Formula & Symmetry & System & Method & Result \\
\hline
Hf2TiC3 & P-3m1 & - & MS2 & DOS within ~0.2 eV of E$_{F}$ 0.132 states/eV per atom \\
ZrHf$_{3}$N$_{4}$ & Cmmm, no. 65 & +0.75% isotropic strain within the (001) plane & PBEsol & DOS within ~0.2 eV of E$_{F}$ 0.302 states/eV per atom; elastic strain energy 2.061 meV atom⁻¹; half-trace of the in-plane stress tensor (compression negative) 3.991 GPa \\
SnAuMg & F$\bar{4}$3m, no. 216 & keeping the MgCuSn lattice & PW91 & DOS within ~0.2 eV of E$_{F}$ 0.323 states/eV per atom; mean carrier speed at the Fermi energy 10.52 10⁵ m/s \\
PtW$_{3}$ & Pm$\bar{3}$m, no. 221 & keeping the Fe$_{3}$Pt lattice & vdW-DF-cx & DOS within ~0.2 eV of E$_{F}$ 0.597 states/eV per atom; mean carrier speed at the Fermi energy 8.145 10⁵ m/s \\
AgTe & F$\bar{4}$3m, no. 216 & - & PBE & DOS within ~0.2 eV of E$_{F}$ 0.895 states/eV per atom; mean carrier speed at the Fermi energy 5.431 10⁵ m/s \\
Mo$_{3}$Nb$_{3}$Ti$_{2}$ & Pmm2, no. 25 & +1.2% isotropic strain within the (010) plane & r2SCAN+rVV10 & DOS within ~0.2 eV of E$_{F}$ 1.215 states/eV per atom \\
D023 Al$_{3}$Hf & I4/mmm, no. 139 & +1% uniaxial deformation along [001] & PBEsol & DOS within ~0.2 eV of E$_{F}$ 0.274 states/eV per atom; elastic strain energy 0.891 meV atom⁻¹; axial stress under uniaxial loading (tensile positive) 1.922 GPa \\
PtPdSi & P$\bar{6}$2m, no. 189 & - & r2SCAN+rVV10 & DOS within ~0.2 eV of E$_{F}$ 0.172 states/eV per atom \\